{"compound": "monoclinic AlSr₃LiSb₂Se₂", "space_group": "#10", "method": "r²SCAN", "r2SCAN-calculated ε_inf": 6.83}